Computed values

r²SCAN predicts that tetragonal BaCoS2 (P4/nmm) has a ΔEf of -1.41 eV/atom.

r²SCAN+U gives orthorhombic CoCrMoO4 (Imma, no. 74) a rigidity modulus of 62 GPa and a Young's modulus of 168 GPa.

GGA-PBEsol gives cubic Sr3Cr4O12 (Im-3m, no. 229) a calculated energy band gap of 0.00 eV.

r²SCAN predicts that tetragonal Cr2GaGe (I4/mmm, no. 139) has a volume of 14.8 Å³/atom.

r²SCAN+rVV10 gives tetragonal Fe4SnSe3S2 (I4/mmm, no. 139) a net magnetic moment μ of 0.00 μ_B/atom.

r²SCAN predicts that ThZr5Ni2 (Cm) has an incompressibility of 98 GPa.

r²SCAN+U gives alpha-Fe2O3 (R-3c) a net magnetic moment μ of 0.00 μ_B/atom. In the lab, it shows a saturation moment per atom of 0.002 μB (α (hematite), in a saturating field, along perpendicular to [111], weak ferromagnetic moment of canted antiferromagnet).

PET-MAD, harmonic, on a structure that the potential relaxed and DFT didn't predicts that trigonal Cu5TeS4 (P-3m1, no. 164) has a minimum optical mode frequency at Γ from a machine-learning force field (MLFF, imaginary modes negative) of 17 cm⁻¹, a ML-potential frequency of the top Gamma-point phonon excluding the LO shift of 445 cm⁻¹, a lowest phonon frequency at cell-doubling wavevectors from a machine-learning potential (negative if imaginary) of 9 cm⁻¹, a MLIP minimum phonon frequency ω_min (negative if imaginary, otherwise 0) of 0 cm⁻¹, a phonon ω_max (MLIP) of 445 cm⁻¹ and a first moment of the normalised phonon DOS from a machine-learned potential of 184 cm⁻¹.